Task: estimate the r²SCAN result for Hf6NS (space group R-3).
Answer: energy of formation -0.89 eV/atom